Simulation summary

With DFT-r2SCAN, we obtain for orthorhombic palladium silicide [#62] an rms atomic displacement of palladium per Cartesian direction at 298 K of 0.083 Å and an rms atomic displacement of silicon per Cartesian direction at 298 K of 0.082 Å.